compound & case & theory & remark & result \\
\hline
fluorinated α-Al2O3(0001), with 5.1 terminal F and 5.1 bridging F per nm² & surface Al atom (bonded to 2 F and 2 O; 1.6 Å below the surface's top heavy atom; one of 7 alike) & r²SCAN ΔSCF on r²SCAN+rVV10 geometries & its lab check passed, but had no case like this; its calibration, in a metal, may not carry over & Al 2p3/2 core-electron binding energy (CEBE) relative to vacuum after calibration to a single measured line 82.83 eV \\
AlN(10$\bar{1}$0) slab with each top Al terminated by a single OH and each top N by a single H & surface Al atom (bonded to 4 N; 2.6 Å below the surface's top heavy atom; one of 6 alike) & PBEsol ΔSCF on r²SCAN+rVV10 geometries & its lab check passed, but had no case like this; the surface is metastable, as it has a lower form; its calibration, in a metal, may not carry over & Al 2p3/2 core-electron binding energy (CEBE) relative to vacuum after calibration to a single measured line 78.32 eV \\
bare, unpassivated amorphous InGaZnO$_4$ & Al atom (in CH3AlCl; bonded to C and Cl, and to 2 O of the surface) of reacted AlMe2Cl (split into CH3AlCl (on O) and CH3 (on O)), adsorption density 0.86 nm⁻² & PBEsol ΔSCF on r²SCAN+rVV10 geometries & its lab check passed, but had no case like this; one small patch, and a learned potential made the glass; its calibration, in a metal, may not carry over; other products may be lower & Al 2p3/2 binding energy (referenced to the vacuum level of the adsorbate-free surface, calibrated to one measured line) 79.54 eV \\
TiN(111) with a complete O monolayer at the would-be N positions and 1/3 ML of H bound to O & Al atom (bonded to 3 C, and to O of the surface) of intact adsorbed AlMe3, adsorption density 1.08 nm⁻² & RPBE ΔSCF on r²SCAN+rVV10 geometries & its lab check passed, but had no case like this; an idealized termination; its calibration, in a metal, may not carry over & BE(Al 2p3/2) relative to the Fermi edge with single-line experimental calibration 72.69 eV \\
gaseous aluminium triiodide (AlI3) & Al atom (bonded to 3 I), free molecule & HSE06 ΔSCF on r²SCAN+rVV10 geometries & its lab check passed, but lacked some of these elements; its calibration, in a metal, may not carry over & Al 2p3/2 core-electron binding energy (CEBE) relative to vacuum after calibration to a single measured line 81.73 eV \\
clean (110)-oriented RuAl surface & surface Al atom (bonded to 6 Ru and 4 Al, and to Cl of the adsorbate; level with the adsorbate-free surface's top heavy atom) beside adsorbed atomic Cl, adsorption density 1.00 nm⁻² & RPBE ΔSCF on r²SCAN+rVV10 geometries & its lab check passed, but had no case like this; its calibration, in a metal, may not carry over & BE(Al 2p3/2) relative to the Fermi edge with single-line experimental calibration 72.35 eV \\
clean (110)-oriented NiAl surface & surface Al atom (bonded to 6 Ni and 4 Al, and to O of the adsorbate; level with the adsorbate-free surface's top heavy atom; one of 2 alike) beside intact adsorbed OH, adsorption density 1.08 nm⁻² & RPBE ΔSCF on r²SCAN+rVV10 geometries & its lab check passed, but had no case like this; its calibration, in a metal, may not carry over & BE(Al 2p3/2) relative to the Fermi edge with single-line experimental calibration 72.94 eV \\
non-crystalline SiO$_2$ carrying 4.1 OH per nm² of surface & Al atom (in C2H6Al; bonded to 2 C, and to 2 O of the surface) of reacted AlHMe2 (split into C2H6Al (on O) and H (on Si)), adsorption density 0.69 nm⁻² & HSE06 ΔSCF on r²SCAN+rVV10 geometries & its lab check passed, but had no case like this; one small patch, and a learned potential made the glass; the surface is metastable, as it has a lower form; its calibration, in a metal, may not carry over; other products may be lower & Al 2p3/2 binding energy (referenced to the vacuum level of the adsorbate-free surface, calibrated to one measured line) 79.13 eV \\
bare (001) surface of monoclinic HfO$_2$ & Al atom (in C2H6Al; bonded to 2 C, and to 2 O of the surface) of reacted AlMe3 (split into C2H6Al (on Hf and O) and CH3 (on Hf)), adsorption density 0.95 nm⁻² & r²SCAN ΔSCF on r²SCAN+rVV10 geometries & its lab check passed, but had no case like this; the surface is metastable, as it has a lower form; its calibration, in a metal, may not carry over; other products may be lower & Al 2p3/2 binding energy (referenced to the vacuum level of the adsorbate-free surface, calibrated to one measured line) 78.83 eV \\
bare Si(100), with buckled dimers (p(2×2)) & Al atom (bonded to 2 C and Cl, and to Si of the surface) of intact adsorbed AlMe2Cl, coverage 0.85 per nm² & HSE06 ΔSCF on r²SCAN+rVV10 geometries & its lab check passed, but had no case like this; partly dissociated, with a bond stretched by over 18%; its calibration, in a metal, may not carry over; at best metastable, as a reacted form is lower & Al 2p3/2 binding energy (referenced to the vacuum level of the adsorbate-free surface, calibrated to one measured line) 77.93 eV \\
clean Cu(111) & Al atom (bonded to 3 C, and to 3 Cu of the surface) of intact adsorbed AlMe3, adsorption density 1.14 nm⁻² & PBEsol ΔSCF on r²SCAN+rVV10 geometries & its lab check passed, but had no case like this; its calibration, in a metal, may not carry over & BE(Al 2p3/2) relative to the Fermi edge with single-line experimental calibration 72.27 eV \\
Ru(0001), with a quarter layer of O in hcp hollows (2×2) & Al atom (bonded to 2 H and N, and to O of the surface) of intact adsorbed AlH3(NMe3), coverage 0.99 per nm² & RPBE ΔSCF on r²SCAN+rVV10 geometries & its lab check passed, but had no case like this; its calibration, in a metal, may not carry over; at best metastable, as a reacted form is lower & BE(Al 2p3/2) relative to the Fermi edge with single-line experimental calibration 72.97 eV \\
clean Al(111) & surface Al atom (bonded to Al, and to 2 O, Cl and Mo of the adsorbate; 2.0 Å above the adsorbate-free surface's top heavy atom) beside the adsorbed product of the step MoO2Cl* → MoO2* + Cl* (earlier: MoO2Cl2 dissociates at its bond to Cl), adsorption density 0.91 nm⁻² & RPBE ΔSCF on r²SCAN+rVV10 geometries & its lab check passed, but had no case like this; the product may have lower forms & BE(Al 2p3/2) relative to the Fermi edge with single-line experimental calibration 73.71 eV; E$_B$(Al 2p3/2) − E$_B$(substrate Al 2p3/2) 1.07 eV \\
bare, unpassivated NiSi(010) (space group No. 62, Pnma setting, b shortest) & Al atom (bonded to 2 C and Cl, and to 2 Ni of the surface) of intact adsorbed AlMe2Cl, adsorption density 0.89 nm⁻² & r²SCAN ΔSCF on r²SCAN+rVV10 geometries & its lab check passed, but had no case like this; the thin slab distorts; the surface is metastable, as it has a lower form; its calibration, in a metal, may not carry over; at best metastable, as a reacted form is lower & BE(Al 2p3/2) relative to the Fermi edge with single-line experimental calibration 73.20 eV \\
bare W(110) & Al atom (in AlCl; bonded to Cl, and to 4 W of the surface) of reacted AlCl3 (split into AlCl (on W) and 2 × Cl (on W)), coverage 0.88 per nm² & PBEsol ΔSCF on r²SCAN+rVV10 geometries & its lab check passed, but had no case like this; its calibration, in a metal, may not carry over; other products may be lower & BE(Al 2p3/2) relative to the Fermi edge with single-line experimental calibration 72.56 eV \\
Ir(111) with one fcc-bound O atom per four top-layer Ir atoms (2×2 periodicity) & Al atom (bonded to O and 2 C, and to O of the surface) of intact adsorbed AlMe2(OiPr), adsorption density 0.98 nm⁻² & PBEsol ΔSCF on r²SCAN+rVV10 geometries & its lab check passed, but had no case like this; its calibration, in a metal, may not carry over; at best metastable, as a reacted form is lower & BE(Al 2p3/2) relative to the Fermi edge with single-line experimental calibration 72.31 eV \\